[scalar-relativistic LDA] an isolated pair of neutral Zn and Ge atoms, lowest electronic state found, head-on collision, by centre-of-mass energy (remark: not checked against measurements): distance of closest approach r0 at E = 1 eV = 1.796 Å, distance of closest approach r0 at E = 3 eV = 1.677 Å, distance of closest approach r0 at E = 10 eV = 1.475 Å, distance of closest approach r0 at E = 30 eV = 1.249 Å, distance of closest approach r0 at E = 100 eV = 1.000 Å, distance of closest approach r0 at E = 300 eV = 0.792 Å
[scalar-relativistic Hartree-Fock] an isolated pair of neutral Ru and Ba atoms, lowest electronic state found, head-on collision, by centre-of-mass energy (remark: not checked against measurements): distance of closest approach r0 at E = 3000 eV = 0.520 Å
[scalar-relativistic MP2] an isolated pair of neutral B and Rh atoms, lowest electronic state found, head-on collision, by centre-of-mass energy (remark: not checked against measurements): distance of closest approach r0 at E = 1000 eV = 0.3822 Å, distance of closest approach r0 at E = 3000 eV = 0.2428 Å
[scalar-relativistic MP2] pair of neutral Cs and Pt atoms in vacuum, lowest electronic state found, head-on collision, by centre-of-mass energy (remark: not checked against measurements; lacks spin-orbit coupling, which matters here): distance of closest approach r0 at E = 1 eV = 1.937 Å, distance of closest approach r0 at E = 3 eV = 1.867 Å, distance of closest approach r0 at E = 10 eV = 1.719 Å, distance of closest approach r0 at E = 30 eV = 1.524 Å, distance of closest approach r0 at E = 100 eV = 1.270 Å
[scalar-relativistic LDA] pair of neutral Li and Tl atoms in vacuum, lowest electronic state found, head-on collision, by centre-of-mass energy (remark: not checked against measurements; lacks spin-orbit coupling, which matters here): distance of closest approach r0 at E = 1 eV = 1.844 Å, distance of closest approach r0 at E = 3 eV = 1.628 Å, distance of closest approach r0 at E = 10 eV = 1.337 Å, distance of closest approach r0 at E = 30 eV = 1.063 Å, distance of closest approach r0 at E = 100 eV = 0.785 Å
[scalar-relativistic LDA] an isolated pair of neutral Se and Zr atoms, lowest electronic state found, head-on collision, by centre-of-mass energy (remark: not checked against measurements): distance of closest approach r0 at E = 1000 eV = 0.621 Å, distance of closest approach r0 at E = 3000 eV = 0.4437 Å
[scalar-relativistic Hartree-Fock] pair of neutral Au and Pb atoms in vacuum, lowest electronic state found, head-on collision, by centre-of-mass energy (remark: not checked against measurements): distance of closest approach r0 at E = 300 eV = 1.070 Å, distance of closest approach r0 at E = 1000 eV = 0.809 Å, distance of closest approach r0 at E = 3000 eV = 0.605 Å
[scalar-relativistic ωB97M-V] pair of neutral Y and Zr atoms in vacuum, lowest electronic state found, head-on collision, by centre-of-mass energy (remark: not checked against measurements): distance of closest approach r0 at E = 1000 eV = 0.648 Å, distance of closest approach r0 at E = 3000 eV = 0.4641 Å
[scalar-relativistic r2SCAN] pair of neutral Lu and Au atoms in vacuum, lowest electronic state found, head-on collision, by centre-of-mass energy (remark: not checked against measurements): distance of closest approach r0 at E = 1000 eV = 0.764 Å, distance of closest approach r0 at E = 3000 eV = 0.581 Å
[scalar-relativistic CCSD(T)] pair of neutral Tc and Tl atoms in vacuum, lowest electronic state found, head-on collision, by centre-of-mass energy (remark: not checked against measurements; lacks spin-orbit coupling, which matters here): distance of closest approach r0 at E = 1 eV = 2.169 Å, distance of closest approach r0 at E = 3 eV = 2.028 Å, distance of closest approach r0 at E = 10 eV = 1.808 Å, distance of closest approach r0 at E = 30 eV = 1.550 Å, distance of closest approach r0 at E = 100 eV = 1.249 Å
[scalar-relativistic LDA] pair of neutral B and Os atoms in vacuum, lowest electronic state found, head-on collision, by centre-of-mass energy (remark: not checked against measurements): distance of closest approach r0 at E = 1000 eV = 0.4179 Å, distance of closest approach r0 at E = 3000 eV = 0.2736 Å
[scalar-relativistic PBE0] pair of neutral Zn and Y atoms in vacuum, lowest electronic state found, head-on collision, by centre-of-mass energy (remark: not checked against measurements): distance of closest approach r0 at E = 1000 eV = 0.607 Å, distance of closest approach r0 at E = 3000 eV = 0.4244 Å